DFT results

AlN, zinc-vacancy pair (Zn(Al)–Vac(Al)), charge -1, spin 3/2, about Cs symmetry, nucleus: Al with 4 N at 1.84 to 1.89 Å, 1.84 Å from the atom with the most spin, mean of 2 alike | HSE06 hybrid DFT (remark: the isotropic part lacks core polarization) | ²⁷Al principal hyperfine constant Aii (smallest in magnitude) -8.23 MHz | principal ²⁷Al hyperfine coupling of second-largest magnitude -9.63 MHz | largest-magnitude principal value of the ²⁷Al hyperfine tensor -9.88 MHz
α-Al2O3 [R-3c], interstitial Ag, charge +2, spin 1/2, about Ci symmetry, nucleus: Al with 6 O at 1.79 to 2.10 Å, 2.3 Å from the atom with the most spin, mean of 2 alike | HSE06 hybrid DFT (remark: the isotropic part lacks core polarization) | ²⁷Al principal hyperfine constant Aii (smallest in magnitude) -11.2 MHz | principal ²⁷Al hyperfine coupling of second-largest magnitude -11.4 MHz | largest-magnitude principal value of the ²⁷Al hyperfine tensor -12.3 MHz